formula	system	functional	remark	result
Pd2As/AlGaN2(10-10) Schottky contact	-	r²SCAN with HSE06 band edges	this method failed its lab check	electron barrier 2.27 eV; hole barrier 1.92 eV
YF3(010) (Pnma) covered by TaN(10-10) (P-6m2)	-	r²SCAN+rVV10 with HSE06 band edges	this method failed a lab check: a barrier's change between two metals on one substrate	electron barrier 4.81 eV; hole barrier 5.50 eV
TaON(100) (P21/c) covered by Bi4Se3(0001) (R-3m)	-	r²SCAN+rVV10 with HSE06 band edges	this method failed a lab check: a barrier's change between two metals on one substrate	electron barrier 0.37 eV; hole barrier 2.70 eV
Cu(001) on BaSO4(100) (baryte structure)	-	r²SCAN+rVV10 with HSE06 band edges	-	electron barrier 3.11 eV
TiO2/GaSb gate stack	-	r²SCAN with hybrid band edges	a learned potential made the glass; this method failed its lab check	electron barrier 0.767 eV; hole barrier 3.377 eV
Ag(111) in contact with LiTaO3(10−10)	-	r²SCAN+rVV10 with HSE06 band edges	-	electron barrier 1.64 eV
Ta3Sn/Si(110) Schottky contact	-	r²SCAN with HSE06 band edges	this method failed its lab check	electron barrier 0.36 eV; hole barrier 0.75 eV
SiS2(010) (Ibam) covered by Co2Al9(001) (P21/c)	-	r²SCAN+rVV10 with HSE06 band edges	this method failed a lab check: a barrier's change between two metals on one substrate	electron barrier 0.77 eV; hole barrier 3.10 eV
Mo3Si/InAlAs2(110) Schottky contact	-	r²SCAN with HSE06 band edges	this method failed a lab check: a barrier's change between two contacts on one III–V crystal; this method failed a lab check: a barrier's change between two nitrides or other such compounds on Si or Ge	electron barrier 0.46 eV; hole barrier 0.90 eV
CoSi2 on Si(110), with segregated Pd	-	r²SCAN with HSE06 band edges	this method failed its lab check	electron barrier 0.58 eV; hole barrier 0.54 eV
H as an interstitial at the interface of TiSi(111) on Si(001)	1.12×10¹⁴ per cm²	HSE06	an idealized interface; the same calculation in r2SCAN failed its lab check	electron barrier 0.45 eV; hole barrier 0.70 eV
Zr/CdS(0001) Schottky contact	-	r²SCAN with HSE06 band edges	this method failed a lab check: a barrier's change between two contacts on one III–V crystal; this method failed a lab check: a barrier's change between two nitrides or other such compounds on Si or Ge	electron barrier -0.50 eV; hole barrier 2.67 eV
Im-3m Fe(110) on R-3c GaF3(10-14)	-	r²SCAN+rVV10 with HSE06 band edges	this method failed a lab check: a barrier's change between two metals on one substrate	electron barrier 2.02 eV; hole barrier 5.74 eV
CoSi2/Si(001) Schottky contact, with Y segregation	-	r²SCAN with HSE06 band edges	this method failed its lab check	electron barrier 0.32 eV; hole barrier 0.80 eV
AgMg(110) in contact with layered boron nitride-type BN(0001)	-	r²SCAN+rVV10 with HSE06 band edges	-	electron barrier 2.82 eV
La5Si3/Si(001) Schottky contact, with Mg segregation	-	r²SCAN with HSE06 band edges	this method failed its lab check	electron barrier 0.15 eV; hole barrier 0.96 eV